Simulation summary

Nb2 O6 Ra1 (space group P2_1/c, #14) by r2SCAN meta-GGA => valence-band separation Ev1 − Ev2 0.00 eV
C7H12AlBCl6N2 (space group P2_1, #4) by r2SCAN+rVV10 => valence-band separation Ev1 − Ev2 0.00 eV
ordered Mg0.2Cd0.8Se (space group I-4, #82) by r2SCAN+rVV10 => valence-band separation Ev1 − Ev2 0.00 eV
Fe1 Ge1 W1 (space group F-43m, #216) by r2SCAN meta-GGA => valence-band separation Ev1 − Ev2 0.00 eV
C10H12CdN2O8S2 (space group P2_1/c, #14) by r2SCAN+rVV10 => valence-band separation Ev1 − Ev2 0.00 eV
Cu2HfTeSe2 (space group C2/m) by r2SCAN meta-GGA => valence-band separation Ev1 − Ev2 0.42 eV
Br4 Cl3 Rb3 Sn2 (space group Imm2, #44) by r2SCAN+rVV10 => valence-band separation Ev1 − Ev2 0.31 eV
ordered Cs0.5K0.5CdF3 (space group P4/mmm, #123) by r2SCAN meta-GGA => valence-band separation Ev1 − Ev2 0.00 eV
Mo1 N2 O1 Sr1 (space group P1, #1) by r2SCAN meta-GGA => valence-band separation Ev1 − Ev2 0.16 eV
weberite Na2MgInF7 by r2SCAN meta-GGA => valence-band separation Ev1 − Ev2 0.00 eV
C4H2N4S4 (space group C2/c, #15) by r2SCAN+rVV10 => valence-band separation Ev1 − Ev2 0.00 eV
MgSnSb2 (space group I-42d) by r2SCAN+rVV10 => valence-band separation Ev1 − Ev2 0.01 eV
Ag1 O8 W2 Y1 (space group C2/m, #12) by r2SCAN meta-GGA => valence-band separation Ev1 − Ev2 0.07 eV
C5H5ClN2 (space group P2_1/c, #14) by r2SCAN+rVV10 => valence-band separation Ev1 − Ev2 0.01 eV
Ag2 Ba2 F2 S1 Se1 (space group P4mm, #99) by r2SCAN meta-GGA => valence-band separation Ev1 − Ev2 0.00 eV
RbLuTe2 (space group P63/mmc) by r2SCAN+rVV10 => valence-band separation Ev1 − Ev2 0.00 eV
K4 Po1 Se1 (space group P4/mmm, #123) by r2SCAN+rVV10 => valence-band separation Ev1 − Ev2 0.00 eV
Ag1 K2 S4 V1 (space group Fddd, #70) by r2SCAN+rVV10 => valence-band separation Ev1 − Ev2 0.04 eV
Bi1 Ca1 Cl6 Fr1 (space group P312, #149) by r2SCAN+rVV10 => valence-band separation Ev1 − Ev2 0.68 eV
Ag2PbCdCl6 (space group R-3) by r2SCAN+rVV10 => valence-band separation Ev1 − Ev2 0.00 eV
Lu2 Mo1 O6 (space group I-42m, #121) by r2SCAN meta-GGA => valence-band separation Ev1 − Ev2 0.00 eV
I2 K1 (space group C2/m, #12) by r2SCAN+rVV10 => valence-band separation Ev1 − Ev2 0.00 eV
Cd2 S1 Se2 Zn1 (space group Cmc2_1, #36) by r2SCAN+rVV10 => valence-band separation Ev1 − Ev2 0.00 eV
WOBr4 (space group I4/m) by r2SCAN+rVV10 => valence-band separation Ev1 − Ev2 0.00 eV
Cs1 Hf1 O3 Rb1 (space group C2/c, #15) by r2SCAN meta-GGA => valence-band separation Ev1 − Ev2 0.06 eV
F3 Ge1 In1 (space group Cm, #8) by r2SCAN+rVV10 => valence-band separation Ev1 − Ev2 2.19 eV
Cl1 H3 O1 (space group R3m, #160) by r2SCAN+rVV10 => valence-band separation Ev1 − Ev2 0.42 eV
Fr1 Na1 Rb1 Sb1 (space group P-3m1, #164) by r2SCAN+rVV10 => valence-band separation Ev1 − Ev2 0.00 eV
B6 Ba1 K1 O12 Y1 (space group R3, #146) by r2SCAN meta-GGA => valence-band separation Ev1 − Ev2 0.16 eV
Ac2 Cl1 H2 P1 (space group P-3m1, #164) by r2SCAN meta-GGA => valence-band separation Ev1 − Ev2 0.27 eV
F6 Fr1 Ta1 (space group R-3, #148) by r2SCAN meta-GGA => valence-band separation Ev1 − Ev2 0.00 eV
Ag3 Sb1 Se3 (space group P2_1/c, #14) by r2SCAN meta-GGA => valence-band separation Ev1 − Ev2 0.00 eV